With HSE06 on r2SCAN geometries, we obtain for an O atom (bonded to 1 Ga and 3 Zn at 1.93 to 2.01 Å) in low-density a-InGaZnO4 (ρ = 5.53 g/cm³) (quenched structure 5, no defects) (remark: such values missed their lab check; a learned potential made the glass) a ¹⁷O quadrupole coupling constant (C_Q) of 2.34 MHz. Calculations on Mo thermal ALD on Mo(110) with Mo(C6H6)2 as the precursor and CH3CH(CH3)OH as the co-reactant (doses: 10 Pa for 2 s then 100 Pa for 10 s, with 5 s purges) with a mean-field microkinetic model on r2SCAN+rVV10//rev-vdW-DF2 (worse than guessing on published processes) (remark: this model missed its lab check; the model has no sink for the precursor's carbon, so any that stays limits growth; no growth of Mo, with solid C favoured; that may be false, as this functional puts deposition too far uphill; may be a numerical spike) yield a net growth per cycle (GPC) of Mo at 400 °C of 0.00 atoms/nm². Calculations on the Σ75 (7-51)[11-2] symmetric tilt grain boundary in fcc Al with PBEsol (remark: not checked against measurements) yield a separation energy of 1.93 J m-2. With PBE0-D3(BJ)//ωB97X-D3(BJ), we obtain for e + SeOCl2 → Cl + SeOCl+ + 2e (dissociative ionization, gas phase) (remark: not checked against measurements) a thermodynamic threshold (T = 0 K) of 11.85 eV. With RPBE + Boltzmann transport, we obtain for ScNi2Ga (space group Fm-3m) (remark: the same calculation in r2SCAN missed its lab check; the phonons aren't converged) a phonon-limited electron mean free path at 295 K, calculated as ρλ divided by the phonon-limited resistivity of 4.24 nm and an electronic mean free path at 295 K, weighted by contribution to the current of 4.76 nm. With transition-state theory on rev-vdW-DF2//r2SCAN+rVV10, we obtain for SiH4 adsorbed on adsorbate-free Si(100) with p(2×2) dimer buckling (simulation cell cross-section 1.18 nm²) (remark: this method missed its lab check on desorption) an Arrhenius activation energy for molecular desorption (250 °C) of 0.29 eV, a common logarithm of k_des in s⁻¹ for the molecularly adsorbed species leaving intact at 150 °C of 11.3, a common logarithm of k_des in s⁻¹ for the molecularly adsorbed species leaving intact at 250 °C of 12.0, a common logarithm of k_des in s⁻¹ for the molecularly adsorbed species leaving intact at 350 °C of 12.4 and a common logarithm of k_des in s⁻¹ for the molecularly adsorbed species leaving intact at 450 °C of 12.7. Calculations on the band of the bend of OH bonded to Mo and Si (one mode per cell) at the reacting site before the step O-H* + O-MoCl4* → (O)2MoCl3* + HCl (earlier: MoCl5 binds at O-H and loses Cl as HCl) on amorphous SiO2 surface carrying 4.1 × 10¹⁴ OH/cm² (supercell cross-section 1.5 nm²) with PBEsol (remark: such values missed their lab check in r2SCAN+rVV10; one small patch, and a learned potential made the glass) yield a harm. freq. of 1261 cm-1. Calculations on a surface Si atom (bonded to 3 N, and to N of the adsorbate; 0.3 Å below the adsorbate-free surface's top heavy atom) beside intact adsorbed NH3 on pristine (0001) facet of β-phase Si3N4 (adsorbed at a surface density of 0.67 × 10¹⁴ per cm²) with r2SCAN+rVV10 (remark: the surface is metastable, as it has a lower form) yield a shortest Si-N bond distance of 1.62 angstrom, a Si-N bond length (max) of 1.80 angstrom and a d(Si–N_ads) of 1.84 angstrom. With r2SCAN+rVV10, we obtain for triethylaluminium adsorbed on a full inhibitor layer of (dimethylamino)trimethylsilane (bound by SiMe3(NMe2) → SiC5H14N* + ½ H2; 1.9 per nm²), less one molecule per cell, on clean (0001) surface of ruthenium (simulation cell cross-section 1.57 nm²) a shortest adsorbate–surface Al–Ru distance (Al of the adsorbate, Ru of the surface) of 2.51 angstrom, a z-position of the precursor Al relative to the top heavy atom of the undisturbed layer of -2.6 angstrom and a Q_Bader(adsorbate) of 0.39 e. Calculations on a Fe-on-Hf substitution in monoclinic hafnium oxide (defect charge -1, spin magnetic moment 5 μB) with r2SCAN yield an iron–oxygen distance for the 2 closest oxygen neighbors of 1.96 angstrom, a spring constant along the Fe–O axis for each of the 2 nearest O atoms of 4.4 eV/Å², a Fe–O distance (3rd nearest O atom) of 2.08 angstrom, a Fe–O bond-stretching force constant k (3rd closest O atom) of 1.6 eV/Å², a d(Fe–O) for the 4th nearest O atom of 2.15 angstrom and a bond-stretching force constant k between Fe and its 4th closest O atom of -0.5 eV/Å². With B3LYP-D4/C-PCM, we obtain for the first transition state in the aqueous cleavage of the Hf-O bond of Hf(OH)3-OHf(OH)3 (a cluster model of HfO2) by oxalic acid (3 further explicit waters, etchant at 1 mol/L, a path on which the metal first binds the new group; at this point: Hf-O forms) a r(Hf–O_leaving) of 2.214 angstrom, an imaginary-mode frequency νi (magnitude) of 44 cm-1, an internuclear distance of the nascent Hf–O bond of 2.845 angstrom and a ∠(forming bond, bond to LG) of 63 °. Calculations on an O atom (neighbours Zn at 1.97 Å (which has 4 O), Zn at 2.04 Å (4 O), In at 2.13 Å (4 O), In at 2.27 Å (6 O); 2.62 Å from the defect) at an O vacancy holding one H (charge +1; as H on metal; the missing O was bonded to 1 In, 1 Ga and 1 Zn; nearest metals Ga at 1.8 Å, In at 2.0 Å, Zn at 2.8 Å, In at 3.4 Å and Zn at 3.7 Å) in amorphous In-Ga-Zn oxide (In:Ga:Zn = 5:1:6) with HSE06 ΔSCF on r2SCAN geometries (remark: not checked against measurements; a learned potential made the glass; without the cell's charged background, about 0.2 eV higher per unit of positive charge) yield an O 1s core-level binding energy shift relative to the O average in the defect-free film of 0.21 eV.